We ran DFT-PBEsol on zirconium tritelluride (P4/mmm) (remark: doubtful) and found that its density of states within about 0.2 eV of the Fermi energy is 0.944 states/eV per atom and its avg. Fermi velocity vF is 4.406 10⁵ m/s. We ran r²SCAN+D3(BJ) on IBr3 (P-1) (at 2 GPa) and found that its atomic volume is 31 Å3/atom. We ran MACE-MPA-0 (machine-learned potential) on Ta3Co5 (Cmmm) (at 16 GPa) and found that its atomic volume is 12 Å3/atom. We ran DFT-HSE06 on AgCuIn (I4/mmm) (remark: doubtful: it includes the strain energy of another functional's geometry) and found that its heat of formation is 0.0 eV per atom. When NaHg2GaS4 (Ama2) is calculated with HSE12s (remark: doubtful: it includes the strain energy of another functional's geometry), the total energy with respect to the I-42m-ordered phase is 42.42 meV per atom. We ran DFT-HSE06 on PbSiGe2 (Pmm2) and found that its heat of formation is 0.2 eV per atom. We ran DFT-r2SCAN on BaAl4 (I4/mmm) (+0.75% biaxial strain in the (001) plane) and found that its unit-cell parameter a is 4.593 Å, its unit-cell parameter c is 11.28 Å, its mass density is 3.421 g/cm3, its nearest-neighbor distance averaged over all atoms is 2.875 Å, its shortest Ba–neighbor distance in the first coordination shell is 3.518 Å and its longest Ba–neighbour distance in the first coordination sphere is 3.637 Å. Experiment gives unstrained BaAl4 (tetragonal, I4/mmm) a = 4.539, c = 11.17 Å. Experiment gives unstrained BaAl4 (I4/mmm) a density of 3.54 g/cm³ (X-ray density). We ran HSEsol on Sb4Se2S3 (C2/c) and found that its theoretical energy band gap is 1.0 eV. We ran DFT-r2SCAN on Li4NiN2 (Immm) (remark: not the ground state) and found that its theoretical energy band gap is 0.5 eV. We ran DFT-HSE06 on Ba2AgNiSb2 (P-6m2) and found that its density of states within about 0.2 eV of the Fermi energy is 0.217 states/eV per atom and its highest spin moment of any atom is 0.031 μB. When CsY2TlSe4 (P-6m2) is calculated with DFT-PBEsol, the atomic volume is 29 Å3/atom. We ran SevenNet-l3i5 (machine-learned potential) on TaNbPd (P4/nmm) and found that its heat of formation is -0.2 eV per atom. We ran DFT-HSE06 on Ga2Al2BAs5 (P1) (P1 order with 53% unlike pairs) and found that its mass density is 4.627 g/cm3, its nearest-neighbor distance averaged over all atoms is 2.308 Å, its unit-cell parameter a is 6.718 Å, its b-axis lattice constant is 7.727 Å and its unit-cell parameter c is 8.767 Å. When BiSbSe3 (C2/m) is calculated with mBEEF, the theoretical Eg^dir is 0.916 eV. When TiWMoSe6 (P3m1) is calculated with r²SCAN+rVV10, the atomic volume is 21 Å3/atom. When Al4N2AsBi (P3m1) (at p = 10 GPa) is calculated with DFT-r2SCAN, the unit-cell parameter a is 3.151 Å, the unit-cell parameter c is 14.18 Å, the mass density is 5.716 g/cm3, the nearest-neighbor distance averaged over all atoms is 2.114 Å and the average distance from the Bi site to its 10 nearest neighbors is 3.149 Å. When MgTiF6 (P-31c) (+3% uniaxial strain along [0001]) is calculated with DFT-HSE06, the theoretical energy band gap is 7.0 eV. When Nb5Cd2 (I4/mmm) (with the lattice vectors of Nb5Au2) is calculated with DFT-r2SCAN, the density of states within about 0.2 eV of the Fermi energy is 0.743 states/eV per atom. We ran DFT-PBEsol on Li6Bi2SC4O16 (Fd-3) and found that its atomic volume is 11 Å3/atom. When Pd6In (R-3) is calculated with DFT-HSE06, the heat of formation is -0.3 eV per atom. We ran MACE-MPA-0 (machine-learned potential) on Ru2Rh4CoCu (C222) (remark: without LO-TO splitting) and found that its highest-frequency Γ mode without LO–TO splitting is 220 cm^-1. When Ru4Cu (I4/m) (sheared by +5.4% between the [100] and [001] axes) is calculated with DFT (LDA), the density of states within about 0.2 eV of the Fermi energy is 1.224 states/eV per atom. When Ti2NbCu6Al3 (P4/mmm) (-1% biaxial strain parallel to (001)) is calculated with DFT-r2SCAN (remark: doubtful), the net magnetic moment μ is 0.2 μB/atom. When Ni2AgIn4 (R-3m) is calculated with MACE-MPA-0 (machine-learned potential), the heat of formation is -0.1 eV per atom. We ran PET-OMat-S (machine-learned potential) on NbMoF6 (Fm-3m) and found that its minimum optical phonon frequency ω_min at the Γ point (imaginary modes negative) is -36.19 cm^-1. We ran SOGGA11-X on MgBePbGeAs4 (C2) (remark: doubtful) and found that its theoretical energy band gap is 2.3 eV. When Ba3TiAl2O9 (P-3m1) is calculated with MACE-MPA-0 (machine-learned potential), the atomic volume is 13 Å3/atom. We ran TM on Nb2Si3C5 (I-4m2) (-1.2% biaxial strain in the (001) plane) and found that its density of states within about 0.2 eV of the Fermi energy is 0.261 states/eV per atom. When Na3RuF7 (Cm) is calculated with DFT-HSE06, the net magnetic moment μ is 0.2 μB/atom. When Fe3Ni (Cmmm) is calculated with DFT-HSE06, the theoretical energy band gap is 0.0 eV. When BaHfNb2O8 (P-3m1) is calculated with DFT-PBEsol (remark: without LO-TO splitting), the highest-frequency Γ mode without LO–TO splitting is 953 cm^-1. We ran rVV10 on C20H14N2S6 (P21/c) (at 1.5 GPa) (remark: without LO-TO splitting) and found that its highest-frequency Γ mode without LO–TO splitting is 3120 cm^-1.